Computed values

According to r2SCAN+rVV10, C12H10Ho2O16 in P-1 has a mean Bader basin volume (Ho) of 12.5 Å³, a mean Bader basin volume (H) of 2.6 Å³, a mean Bader basin volume (C) of 7.5 Å³ and a mean Bader basin volume (O) of 15.1 Å³.
At the r2SCAN meta-GGA level, the strontium cerium neptunium nitride Sr3Ce3NpN8 in R-3m shows a magnetic moment of 0.0 μB per atom.
At the r2SCAN meta-GGA level, NbVPd4 in C2/m shows a calculated band gap of 0.0 eV.
According to r2SCAN+U, the copper cobalt oxide Cu3CoO6 in Cmmm (remark: One compound that might be among its lowest competing phases, Cu5Co19O32 (structure by analogy, space group R3m, with 56 atoms in its primitive cell), went uncalculated, so the energy above the hull may be too low) has an energy above hull of 87 meV/atom.
At the r2SCAN meta-GGA level, ordered In0.5Al0.5F2 in P4/mmm shows a hole mass (in the ab plane) of 1.9 m_e and a hole mass (along c) of 19 m_e.
According to r2SCAN+U, Ni3Nb(PO4)4 in Pm has a magnetic moment of 0.2 μB per atom.
According to r2SCAN shifted to the HSE06 gap, the radium americium tantalum oxide Ra2AmTaO6 in I4/m has a refractive index at long wavelengths of 2.03, an electronic permittivity of 4.11, a refractive index at 589 nm of 2.08, a birefringence at long wavelengths of 0.002, a birefringence at 589 nm of 0.006 and a Abbe number of 21.
At the r2SCAN meta-GGA level, CaBi(AsO4)2 in I-4 shows a colour CIELAB (L*) of 39, a colour CIELAB (a*) of -3, a colour CIELAB (b*) of 1 and a colour CIELAB (C*) of 3.